A surface Ir atom (bonded to 9 Ir, and to 2 C of the adsorbate; 0.2 Å above the adsorbate-free surface's top heavy atom; one of 2 alike) beside the adsorbed product of the step RuCp2 → Ru(C5H5)* + C5H5* on bare Ir(111) (coverage 0.98 per nm²) was studied in r2SCAN+rVV10 (remark: the product may have lower forms), where its shortest Ir–Ir bond equals 2.64 Å, its d_max(Ir–Ir) equals 2.83 Å, its shortest surface–adsorbate Ir–C distance equals 2.18 Å and its length of the longest iridium–carbon bond to the adsorbed species equals 2.21 Å.